First-principles data

- La2Pd3ZnSn4 in C222, Pt substituting for Pd (5-fold site), 1 in 9: GGA-PBEsol substitution energy -0.22 eV
- D019 Co3Pt in P6_3/mmc, No. 194, neutral C_i, 24-atom cell, from the pure elements: GGA-PBEsol (remark: doubtful) defect formation energy 0.95 eV
- rhombohedral Al12 Cu1 Ni1 in R-3, No. 148: HSE (remark: doubtful: it includes the strain energy of another functional's geometry) energy of formation -0.08 eV per atom
- orthorhombic Ga3 In1 Pd8 Sc2 Zn2 in Immm, No. 71: GGA-PBEsol density of states within about 0.4 eV of the Fermi level 0.372 states/eV per atom, energy of mixing from ScPd4ZnGa2 and ScPd4ZnIn2 in the Immm structure 3.644 meV/atom
- hexagonal Mg2 Ru1 Sn1 in P6_3/mmc, No. 194, (0001) facet, 8.6 Å film: r²SCAN density of states within about 0.2 eV of the Fermi level 0.577 states/eV per atom
- monoclinic Al5 As3 Ga1 Sb3 in Pm, No. 6, Ti_Al (site 2 of 5), 1 in 20: r²SCAN net spin moment of the cell 1 μB, largest spin moment on one atom 0.891 μB
- tetragonal Br1 I4 Na5 in I4/mmm, No. 139, Te_I (site 2 of 2), 1 in 12: r²SCAN+D4 (remark: doubtful: it includes the strain energy of another functional's geometry) substitution energy 2.72 eV
- monoclinic S2 Se2 Sn1 Zr1 in Cm, No. 8, isolated sheet, 1 layer: r²SCAN+D3(BJ) mean distance to the nearest neighbour 2.599 Å, height between the outermost atoms 3.208 Å, lattice constant a 3.729 Å, lattice constant b 6.537 Å
- ZrSnPtSe6 in Cm: r²SCAN+rVV10 mean electron mass 0.74 electron masses
- Ca8 Mg2 Rh1, thin (001)-oriented layer, about 13 Å thick (on the ordered crystal's own axes), with Ba for the outermost Ca: r²SCAN work function 2.49 eV
- monoclinic Co1 I2 O6 in P2_1, No. 4, S_O (site 1 of 6), 1 in 24: MS0 net spin moment of the cell 12 μB, largest spin moment on one atom 2.706 μB
- monoclinic Cs1 Mo1 O3 in P2_1/m, No. 11: r²SCAN net moment 0.20 μB per atom